| Formula | Space group | System | Functional | Remark | Result |
|---|---|---|---|---|---|
| gaseous Nb(OH)4 | - | name: tetrahydroxoniobium | binary-encounter-Bethe (BEB) theory on G0W0 levels//ωB97X-D3(BJ) | not checked against measurements | total electron-impact ionization cross section at 50 eV 12.3 Å²; total electron-impact ionization cross section at 70 eV 13.5 Å²; total electron-impact ionization cross section at 100 eV 13.6 Å²; total electron-impact ionization cross section at 200 eV 11.4 Å²; total electron-impact ionization cross section at 500 eV 7.05 Å²; total electron-impact ionization cross section at 1000 eV 4.36 Å² |
| amorphous SiO2 with 2.1 OSiMe3 and 2.1 OH per nm² | - | surface Si atom (bonded to O and 2 C, and to O of the adsorbate; 1.5 Å below the adsorbate-free surface's top heavy atom) beside reacted acetone (turned into C4H9O (with CH3 from the slab, on Si)), coverage 0.69 per nm² | r2SCAN+rVV10 | one small patch, and a learned potential made the glass; the surface is metastable, as it has a lower form; other products may be lower | bond length Si-O 1.65 Å; shortest bond length Si-C 1.84 Å; longest bond length Si-C 1.86 Å; bond length Si-O (to the adsorbate) 1.63 Å |
| HfF4(100) with a single HfF4 unit added | - | reaction Hf* + F* + Si(CH3)3(OCH3)(g) → Hf(OCH3)* + SiF(CH3)3(g) at the added Hf atom (originally bonded to 6 F), simulation cell with a 1.52 nm² cross-section parallel to the surface | ωB97M-V//r2SCAN+rVV10 | not checked against measurements | reaction energy of the ligand's uptake -0.56 eV |
| amorphous In-Ga-Zn oxide (In:Ga:Zn = 5:1:3) | - | O atom (bonded to 2 In and 1 Ga; 3.36 Å from the defect) at an O vacancy (charge 0; the missing O was bonded to 3 In and 1 Zn; nearest metals Zn at 1.7 Å, In at 2.0 Å, In at 2.2 Å, In at 2.8 Å and Zn at 3.0 Å) | LAK on r2SCAN geometries | such values missed their lab check; a learned potential made the glass; it may ionize in a larger cell | quadrupole coupling C_Q of ¹⁷O 5.56 MHz |
| Al(acac)(CH3)2* → Al(acac)(CH3)* + CH3* on Mo(111) | - | acac: acetylacetonate | harmonic transition-state theory on rev-vdW-DF2 | this method missed its lab check on barriers | log10 of the forward rate constant in s⁻¹ (200 °C) 6.9; log10 of the forward rate constant in s⁻¹ (300 °C) 8.1; log10 of the forward rate constant in s⁻¹ (400 °C) 9.0; log10 of the backward rate constant in s⁻¹ (300 °C, per site at unit coverages) 5.4 |
| monoclinic HfO2 | P21/c | Ba on Hf's site next to F on O's site, on the O site with 3 Hf neighbours at a mean 2.08 Å, net spin 1 μB at charge +2 and 0 μB at charge +1 | HISS | such values missed their lab check | vertical emission energy if radiative (electron capture at charge +2) 3.96 eV |
| the gas-phase protolysis Si(NH2)(OCH3)3 + NH3 → Si(NH2)2(OCH3)2 + CH3OH | - | - | transition-state theory with Eckart tunneling on r2SCAN-D4//ωB97X-D3(BJ) | the same calculation in ωB97M-V missed its lab check on rates | log10 of the rate constant in cm³ molecule⁻¹ s⁻¹ (100 °C, high-pressure limit) -28.4; log10 of the rate constant in cm³ molecule⁻¹ s⁻¹ (200 °C, high-pressure limit) -25.5; log10 of the rate constant in cm³ molecule⁻¹ s⁻¹ (300 °C, high-pressure limit) -23.6; log10 of the rate constant in cm³ molecule⁻¹ s⁻¹ (400 °C, high-pressure limit) -22.2 |
| amorphous Ga-Zn-O with Ga:Zn = 1:1 | - | O atom (bonded to 2 Ga and 2 Zn; 3.87 Å from the defect) at interstitial H (charge +1; as a hydroxyl; nearest metals Zn at 2.4 Å, Ga at 2.4 Å, Zn at 2.4 Å, Ga at 2.6 Å and Zn at 3.0 Å) | r2SCAN | such values missed their lab check; a learned potential made the glass | quadrupole coupling C_Q of ¹⁷O -2.39 MHz; field-gradient asymmetry η 0.86 |